At the DFT-PBEsol level, ordered CaTe$_{0.25}$Se$_{0.75}$ (space group Pm-3m) shows a Debye temperature from elastic constants of 306.8 K.
At the MACE-MPA-0 (machine-learned potential) level, ordered Na$_{0.5}$Li$_{0.5}$Ta$_{0.25}$Nb$_{0.75}$O$_{3}$ (space group R3) shows a Debye temperature from elastic constants of 450.4 K.
At the PET-OMat-S+D3(BJ) (machine-learned potential) level, ordered InP$_{0.5}$As$_{0.25}$Sb$_{0.25}$ (space group Pm) shows a Debye temperature from elastic constants of 237.8 K.
According to SevenNet-0 (machine-learned potential), As$_{4}$In$_{6}$PSb (space group Cm) has a Debye temperature from elastic constants of 183.9 K.
At the PET-OMAD-S (machine-learned potential) level, ordered K$_{0.5}$Na$_{0.5}$H (space group P4/mmm) shows a Debye temperature from elastic constants of 373.6 K.
According to PET-OMAD-S (machine-learned potential), Ga$_{7}$P$_{4}$Sb$_{3}$ (space group R3) has a Debye temperature from elastic constants of 316.6 K.
At the DFT-PBE level, Cd$_{3}$Li (space group Pm-3m) shows a Debye temperature from elastic constants of 167.3 K.
According to PET-OMAD-S (machine-learned potential), GaAl2B5N8 (space group Pm) has a Debye temperature from elastic constants of 1109 K.
At the DFT-PBEsol level, ordered In$_{0.25}$Ga$_{0.75}$As$_{0.25}$P$_{0.25}$Sb$_{0.5}$ (space group Cm) (remark: doubtful) shows a Debye temperature from elastic constants of 275.5 K.
According to MACE-MPA-0 (machine-learned potential), GeHfN$_{8}$Si$_{4}$ (space group Pm) has a Debye temperature from elastic constants of 570.2 K.
According to MACE-MPA-0 (machine-learned potential), O$_{6}$RuSr$_{2}$Zr (space group C2/m) has a Debye temperature from elastic constants of 460.4 K.
At the revPBE level, Co$_{2}$InLi$_{3}$O$_{6}$ (space group C2/m) shows a Debye temperature from elastic constants of 524.0 K.
According to DFT-PBE, GaAlNAs (space group P2221) has a Debye temperature from elastic constants of 414.9 K.
At the SevenNet-0 (machine-learned potential) level, AlBiLa$_{2}$O$_{6}$ (space group R-3) shows a Debye temperature from elastic constants of 296.5 K.
According to MACE-MPA-0 (machine-learned potential), Al$_{2}$As$_{2}$GaIn$_{3}$Sb$_{4}$ (space group C2) has a Debye temperature from elastic constants of 183.4 K.
According to DFT-PBE, Al$_{2}$CoRu (space group P4/mmm) has a Debye temperature from elastic constants of 576.2 K.
At the DFT (r2SCAN) level, ordered Ba$_{0.5}$Sr$_{0.5}$Zr$_{0.5}$Ti$_{0.5}$O$_{3}$ (space group F-43m) shows a Debye temperature from elastic constants of 596.4 K.
According to DFT-PBEsol, diindium pentatelluride (space group I4/m) has a Debye temperature from elastic constants of 160.1 K.
According to DFT-PBEsol, ordered Mg$_{0.2}$Cd$_{0.6}$Zn$_{0.2}$Te (space group R3m) has a Debye temperature from elastic constants of 171.8 K.
At the PBE+D4 level, CuAu-ordered In$_{0.5}$Ga$_{0.5}$P shows a Debye temperature from elastic constants of 348.8 K.
According to MACE-MPA-0 (machine-learned potential), Ge4TeSe3 (space group R3m) has a Debye temperature from elastic constants of 188.2 K.
According to DFT-PBEsol, BiLi$_{2}$NbO$_{6}$ (space group R-3) has a Debye temperature from elastic constants of 524.3 K.
According to MACE-MPA-0 (machine-learned potential), Hf2GeSiO8 (space group C2/m) has a Debye temperature from elastic constants of 587.3 K.
According to DFT-PBE, ordered Al$_{0.5}$Ga$_{0.5}$N (space group Cm) has a Debye temperature from elastic constants of 724.8 K.